Calculated properties

Within r²SCAN + Landauer transport, Ag at the Σ9 (221)[1-10] symmetric tilt boundary in body-centred cubic Mo (Mo-site substitution, solute areal density 1.12 nm⁻²) (remark: this method missed its lab check on pure metals' clean boundaries; may not be converged) is found to have a segregation-induced change in GB specific resistance of -0.005 fΩ m², an area-normalized resistance of 0.889 fΩ m², an average reflection probability R of 51.5 % and an areal Landauer conductance of 0.5798 ×10¹⁵ S/m².